DFT results

MgPdO3 (space group R3c), (10-14) surface, ending in O over Mg, from the bulk band edges by HSE06 → ionization potential 6.62 eV
Ca3SiO (space group Imma, No. 74), self-localized hole by r2SCAN (remark: no self-trapped carrier was found) → trapping energy 0.00 eV
Zn(N3)2 (space group P21/c), O on N's site, site 4e at 0.16 0.54 0.67 by HSE06 → transition level above valence band (+1/-1) 1.94 eV, transition level below conduction band (+1/-1) 2.97 eV
zinc-blende magnesium selenide (space group F-43m, No. 216), neutral vacant Mg site, magnesium-rich environment by r2SCAN+rVV10 → unrelaxed formation energy 5.93 eV, change of net moment 2 μB
UAs2 (space group P4/nmm) by r2SCAN → nearest neighbours (As–As) 2.82 Å, nearest neighbours (U–As) 2.89 Å
CaCl2-type platinum(IV) oxide, Cu at an interstitial site by r2SCAN with HSE06 band edges → emission width at 300 K (hole capture at charge +1) 0.19 eV
TiP-type zirconium monophosphide (0001) surface, terminated by a half layer of P over Zr by r2SCAN → outer atoms move out from slab middle (P) -0.11 Å
Sn3TeSe8 (space group R-3m, No. 166), Sn interstitial by HSE06 (remark: further charges may be stable) → transition level above valence band (+2/+1) 0.26 eV, transition level below conduction band (+2/+1) 0.05 eV, transition level above valence band (+1/0) 0.29 eV, transition level below conduction band (+1/0) 0.01 eV